First-principles data

compound; symmetry; theory; result; measured
BaLaCuFeO5; Pmm2, orthorhombic; r2SCAN+U; theoretical least direct gap 1.12 eV; -
ReGaSi; P4/nmm, tetragonal; DFT-r2SCAN; "density 11.56 g/cm³; energy above competing phases -47 meV/atom; cohesive energy 5.34 eV/atom"; -
Fe6Rh2N; I4/mmm, tetragonal; DFT-r2SCAN; net magnetic moment 2.07 μB/atom; -
Mg3BN3; R-3c, rhombohedral; DFT-r2SCAN; "density 2.89 g/cm³; energy above competing phases 124 meV/atom; cohesive energy 4.60 eV/atom"; Mg3BN3 (tetragonal, high-pressure phase): density 2.75 g/cm³